{"formula": "RuCo₃PtSi₁₀", "sg": "Imm2", "xc": "DFT-r2SCAN", "ΔHf [eV/atom]": -0.39}